[HSE06 on r2SCAN geometries] amorphous indium gallium zinc oxide with an atomic ratio of In:Ga:Zn = 4:2:3, Zn atom (bonded to 4 O at 1.89 to 2.02 Å), quenched structure 4, no defects (remark: such values missed their lab check; a learned potential made the glass): nuclear quadrupole coupling constant C_Q of ⁶⁷Zn = -20.2 MHz
[r2SCAN] Pd (Fm-3m), slip by 1/2[1-10] on (111) (remark: not checked against measurements): unstable stacking energy, atoms relaxed laterally as well as along the fault normal = 228 mJ/m², normalised shear displacement at the peak of the γ-line, relaxed laterally and along the normal = 0.3
[r2SCAN molecular dynamics] amorphous SiO2 with 1.4 free OH per nm², one impact of a neutral 50 eV Ar atom, incident at 30° from the normal, on a line that passes 1.84 Å from O 1.0 Å below the top and 1.53 Å from O 2.8 Å below the top, slab at 0 K (remark: the slab is thin for this impact; one trajectory, not a mean; a learned potential made the glass): final kinetic energy of the remaining atoms after 195 fs = 7.44 eV, potential energy change at the end of the simulation (195 fs) = 6.24 eV, dissipated energy E_diss from damping that mimics the surrounding solid (end of run, 195 fs) = 26.84 eV
[r2SCAN + Boltzmann transport with a constant mean free path] YRh4B4 (P4_2/nmc), relaxed using the r2SCAN functional (remark: not checked against measurements): three-axis average of the transverse orbital MR at a field-mean free path product of 100 T nm = 2.0 %, three-axis average of the transverse orbital MR at a field-mean free path product of 1000 T nm = 40 %, orbital contribution to the longitudinal magnetoresistance at Bλ = 100 T nm, averaged over x, y and z = 1.1 %, orbital contribution to the longitudinal magnetoresistance at Bλ = 1000 T nm, averaged over x, y and z = 18 %
[scalar-relativistic PBE0] isolated neutral Mg–Ir diatomic system, lowest-energy state found, zero impact parameter, as a function of c.m. collision energy (remark: not checked against measurements): distance of closest approach r0 at E = 300 eV = 0.778 Å, distance of closest approach r0 at E = 1000 eV = 0.549 Å, distance of closest approach r0 at E = 3000 eV = 0.3799 Å
[ωB97X-D3(BJ)] vapor-phase conversion of MoO2I2 and SiH2Cl2 into MoH(O)2I and SiHCl2I by exchange of ligands: molar reaction entropy ΔrS at T = 298 K and p = 1 bar = 16.5 J/(mol K), zero-point vibrational energy contribution to the heat of reaction = -2.8 kJ/mol
[scalar-relativistic ωB97M-V] isolated neutral Si–Co diatomic system, lowest unrestricted SCF solution located (remark: unlike r2SCAN's): difference between the numbers of majority- and minority-spin electrons at 0.45 Å = 1, difference between the numbers of majority- and minority-spin electrons at 0.6 Å = 1
[ωB97M-V//ωB97X-D3(BJ)] gaseous SiH3(iBu), name: isobutylsilane (remark: not checked against measurements): vertical ionisation energy (VIE) = 10.55 eV, adiabatic ionisation potential (AIP) = 9.51 eV